## SnSe [No. 42], 2 GPa
LDA results
calculated VBM–CBM gap: 0.00 eV
measured: SnSe (orthorhombic, Pnma) at ambient pressure: band gap = 0.9 eV

## Bi2Sn3P6 [R3m]
PBEsol results
formation energy from the elements: 0.02 eV per atom

## CsRb2I3 [No. 164]
PBEsol results
CBM effective mass: 0.33 m0

## Hg4STe3 [P3m1]
HSE06 results
formation energy from the elements: -0.24 eV per atom

## Pd2Al [No. 36], fixed Au2Al cell
LAK results
DOS near EF (about ±0.2 eV): 0.335 states/eV per atom

## CaZrCu2 [No. 123]
SevenNet-l3i5 (machine-learned potential) results
remark: without LO-TO splitting
maximum zone-center phonon frequency (no LO-TO splitting): 204 cm-1

## Na2S5 [C2/m]
PBEsol results
calculated VBM–CBM gap: 1.08 eV

## HfVSi2O7 [C2]
rSCAN results
remark: doubtful: it includes the strain energy of another functional's geometry
formation energy from the elements: -3.14 eV per atom